Simulation summary

At the G0W0 from r2SCAN (with r2SCAN's spin-orbit coupling added) level, MgTeO4 (P2/c) shows a calculated lowest direct energy gap at the G0W0 level including spin–orbit interaction of 4.66 eV and a calculated ΔE<sub>g</sub> (direct minus fundamental, SOC-corrected G0W0) of 0.10 eV. At the r2SCAN+rVV10 level, cubic Cu<sub>2</sub>MnTe<sub>2</sub> (F-43m) shows a bulk elastic modulus of 68 GPa. At the G0W0 with spin-orbit coupling level, monoclinic Zn<sub>3</sub>Te<sub>2</sub>Se (Cc) shows a calculated E<sub>g</sub> of 2.28 eV. According to r²SCAN, a (011)-oriented surface of orthorhombic Hf<sub>3</sub>Mn<sub>2</sub>Ga<sub>6</sub> (Pmmn) has a surface formation energy of 1.53 J m-2. According to r²SCAN, tetragonal ordered Sr<sub>0.8</sub>Ca<sub>0.2</sub>O (I4/m) has an elongation of the equilibrium crystal habit of 1, a flatness of the minimum-surface-energy crystal shape of 1.013, a Wulff area fraction of the main facet family of 66 %, an average surface energy of the equilibrium crystal shape of 0.63 J m-2, a formation energy E<sub>f</sub> of 5 nm NPs of -2.917 eV/atom and a Wulff shape sphericity Ψ of 0.81. According to r2SCAN+rVV10, Mg3Si4O10(O2) (Cc) has an enthalpy of formation of -2.83 eV/atom. According to RPA, on RPBE's structures, the (001) surface of Ti4O5 (I4/m) (sites: 1) has an E<sub>ads</sub>(H) from the RPA of -0.08 eV. At the r²SCAN level, monoclinic ScIrO<sub>4</sub> (P2/c) shows a largest site-resolved magnetic moment of 0.70 μB, a volume magnetization μ<sub>0M</sub> of 0.00 T, an absolute DOS spin polarization at E<sub>F</sub> of 0.00 % and an energetic preference for ferromagnetism over the lowest-lying alternative ordering of -25 meV per magnetic atom.